First-principles data

Within PBEsol, double perovskite La2NaO6Ta (-1.5% biaxial strain in (001), no Poisson relaxation) is found to have an energy difference ΔE with respect to the unstrained lattice of 6.158 meV atom⁻¹ and a direction-averaged in-plane stress σip (positive for tension) of -4.469 GPa.

cotunnite hafnium oxide (-1% uniaxial deformation along [010]) was studied in HSE06, where its onset of the high-absorption region (α ≥ 10/μm) equals 6.633 eV, its R(589 nm) equals 14.40 %, its index of refraction n for 589 nm light equals 2.223, its imaginary part of the refractive index at 589 nm equals 0.000, its index of refraction n for 193 nm light equals 2.844 and its imaginary part of the refractive index at 193 nm equals 0.107. In the lab, unstrained HfO2 (phase not stated) shows a refractive index of 1.95 (infrared).

Cd6Cu in R-3 was studied in vdW-DF3-opt1, where its calculated VBM–CBM gap equals 0.00 eV.

Within r2SCAN, As2CdLaLi in P3m1 ((0001) plane strained biaxially by -1.5%) is found to have a mean atomic volume of 23.6 Å³ per atom.